Calculated properties

r2SCAN run on trigonal Ba3Lu2UO9 (space group P-3m1, trigonal) finished: electrons per atom (filled shells, U 6d) = 1.8, band centre from the valence band top (filled shells, U 6d) = -3.62 eV, electrons per atom (filled shells, U 5f) = 2.5, band centre from the valence band top (filled shells, U 5f) = -2.39 eV, electrons per atom (filled shells, O 2p) = 4.9, band centre from the valence band top (filled shells, O 2p) = -2.09 eV
r2SCAN run on orthorhombic La5YAg6 (space group Cmmm, orthorhombic) finished: electrons per atom (filled shells, La 5d) = 2.3, band centre from the Fermi level (filled shells, La 5d) = -1.74 eV, electrons per atom (filled shells, La 4f) = 0.1, band centre from the Fermi level (filled shells, La 4f) = -1.52 eV, electrons per atom (filled shells, Y 4d) = 1.9, band centre from the Fermi level (filled shells, Y 4d) = -1.80 eV
r2SCAN run on orthorhombic Eu3OsO7 (space group Cmcm, orthorhombic) finished: electrons per atom (filled shells, Eu 5d) = 1.1, band centre from the Fermi level (filled shells, Eu 5d) = -3.71 eV, electrons per atom (filled shells, Eu 4f) = 6.3, band centre from the Fermi level (filled shells, Eu 4f) = -1.25 eV, electrons per atom (filled shells, Os 5d) = 5.2, band centre from the Fermi level (filled shells, Os 5d) = -4.70 eV
r2SCAN run on monoclinic VNiIr (space group Cm, monoclinic) finished: electrons per atom (filled shells, V 3d) = 3.9, band centre from the Fermi level (filled shells, V 3d) = -2.52 eV, electrons per atom (filled shells, Ni 3d) = 8.8, band centre from the Fermi level (filled shells, Ni 3d) = -2.25 eV, electrons per atom (filled shells, Ir 5d) = 7.9, band centre from the Fermi level (filled shells, Ir 5d) = -3.85 eV
r2SCAN run on PbGe4Se5 (space group C2/m) finished: electrons per atom (filled shells, Pb 6s) = 1.9, band centre from the valence band top (filled shells, Pb 6s) = -8.21 eV, electrons per atom (filled shells, Pb 6p) = 1.7, electrons per atom (filled shells, Ge 4s) = 1.9, band centre from the valence band top (filled shells, Ge 4s) = -7.48 eV, electrons per atom (filled shells, Ge 4p) = 1.9
r2SCAN run on triclinic ZrPd7Au4 (space group P-1, triclinic) finished: electrons per atom (filled shells, Zr 4d) = 2.7, band centre from the Fermi level (filled shells, Zr 4d) = -3.45 eV, electrons per atom (filled shells, Pd 4d) = 9.4, band centre from the Fermi level (filled shells, Pd 4d) = -2.63 eV, electrons per atom (filled shells, Au 5d) = 9.7, band centre from the Fermi level (filled shells, Au 5d) = -4.38 eV
r²SCAN+U run on triclinic Ba2Cu2CrF12 (space group P-1, triclinic) finished: electrons per atom (filled shells, Ba 5p) = 6.0, band centre from the valence band top (filled shells, Ba 5p) = -9.68 eV, electrons per atom (filled shells, Cu 3d) = 9.1, band centre from the valence band top (filled shells, Cu 3d) = -2.73 eV, electrons per atom (filled shells, Cr 3d) = 3.7, band centre from the valence band top (filled shells, Cr 3d) = -3.61 eV
r²SCAN+rVV10 run on K4AsBr (space group I41/amd) finished: electrons per atom (filled shells, K 3p) = 6.0, band centre from the valence band top (filled shells, K 3p) = -14.97 eV, electrons per atom (filled shells, As 4s) = 1.8, band centre from the valence band top (filled shells, As 4s) = -8.51 eV, electrons per atom (filled shells, As 4p) = 4.8, band centre from the valence band top (filled shells, As 4p) = -0.37 eV
r2SCAN run on orthorhombic CaLa3Ge2 (space group Pmc21, orthorhombic) finished: electrons per atom (filled shells, La 5d) = 2.2, band centre from the Fermi level (filled shells, La 5d) = -1.61 eV, electrons per atom (filled shells, La 4f) = 0.1, band centre from the Fermi level (filled shells, La 4f) = -1.17 eV, electrons per atom (filled shells, Ge 4s) = 1.4, band centre from the Fermi level (filled shells, Ge 4s) = -7.94 eV
r2SCAN run on hexagonal Zr6CrSn2 (space group P-62m, hexagonal) finished: electrons per atom (filled shells, Zr 4d) = 3.1, band centre from the Fermi level (filled shells, Zr 4d) = -1.49 eV, electrons per atom (filled shells, Cr 3d) = 5.0, band centre from the Fermi level (filled shells, Cr 3d) = -2.08 eV, electrons per atom (filled shells, Sn 5s) = 1.3, band centre from the Fermi level (filled shells, Sn 5s) = -7.85 eV
r2SCAN run on orthorhombic Y4Ni3Ge12 (space group Pmm2, orthorhombic) finished: electrons per atom (filled shells, Y 4d) = 2.2, band centre from the Fermi level (filled shells, Y 4d) = -2.84 eV, electrons per atom (filled shells, Ni 3d) = 8.9, band centre from the Fermi level (filled shells, Ni 3d) = -2.57 eV, electrons per atom (filled shells, Ge 4s) = 1.4, band centre from the Fermi level (filled shells, Ge 4s) = -8.95 eV
r2SCAN run on monoclinic CsUO3F (space group P21/m, monoclinic) finished: electrons per atom (filled shells, Cs 5p) = 5.9, band centre from the valence band top (filled shells, Cs 5p) = -6.50 eV, electrons per atom (filled shells, U 6d) = 1.6, band centre from the valence band top (filled shells, U 6d) = -3.42 eV, electrons per atom (filled shells, U 5f) = 2.5, band centre from the valence band top (filled shells, U 5f) = -1.84 eV
r2SCAN run on orthorhombic MoPd6Pt (space group Amm2, orthorhombic) finished: electrons per atom (filled shells, Mo 4d) = 5.0, band centre from the Fermi level (filled shells, Mo 4d) = -3.11 eV, electrons per atom (filled shells, Pd 4d) = 9.3, band centre from the Fermi level (filled shells, Pd 4d) = -2.93 eV, electrons per atom (filled shells, Pt 5d) = 8.9, band centre from the Fermi level (filled shells, Pt 5d) = -3.55 eV
r2SCAN run on orthorhombic PuOsB4 (space group Pbam, orthorhombic) finished: electrons per atom (filled shells, B 2p) = 2.3, band centre from the Fermi level (filled shells, B 2p) = -4.93 eV
r2SCAN run on tetragonal LuOs2Si2 (space group I4/mmm, tetragonal) finished: electrons per atom (filled shells, Lu 5d) = 2.1, band centre from the Fermi level (filled shells, Lu 5d) = -3.17 eV, electrons per atom (filled shells, Lu 4f) = 14, band centre from the Fermi level (filled shells, Lu 4f) = -4.89 eV, electrons per atom (filled shells, Os 5d) = 7.3, band centre from the Fermi level (filled shells, Os 5d) = -2.75 eV
r2SCAN run on tetragonal Co2FeGe (space group P4/mmm, tetragonal) finished: electrons per atom (filled shells, Ge 4p) = 3.1, band centre from the Fermi level (filled shells, Ge 4p) = -5.08 eV